## amorphous SiO2 with 2.1 OSiMe3 and 2.1 OH per nm², C atom (in C7H6O; bonded to H and 2 C; one of 5 alike) of reacted benzaldehyde (turned into C8H9O (with CH3 from the slab, on Si)), coverage 0.69 per nm²
r2SCAN on r2SCAN+rVV10 geometries results
remark: one small patch, and a learned potential made the glass; the surface is metastable, as it has a lower form; other products may be lower
Bader charge on C in the ground state: 0.04 e
Bader atomic charge q(C) in the core-hole final state, hole charge counted: -1.25 e
Bader electrons gained by the adsorbate upon core-hole creation (overestimates the charge transfer): 0.14
range (max − min) of C 1s shifts over like atoms in the initial-state approximation: 0.17 eV

## hydroxylated monoclinic HfO2 (-111) facet with 2.3 terminal OH and 2.3 μ-OH groups per nm², C atom (in C5H12CuSi; bonded to 2 H, C and Cu) of the adsorbed product of the step O-H* + Cu(hfac)(vtms) → O-Cu(vtms)* + Hhfac (vtms = vinyltrimethylsilane), coverage 0.76 × 10¹⁴ cm⁻²
r2SCAN on r2SCAN+rVV10 geometries results
remark: the product may have lower forms
Bader charge on C in the ground state: -0.23 e
Bader atomic charge q(C) in the core-hole final state, hole charge counted: -1.18 e
Bader electrons gained by the adsorbate upon core-hole creation (overestimates the charge transfer): 0.22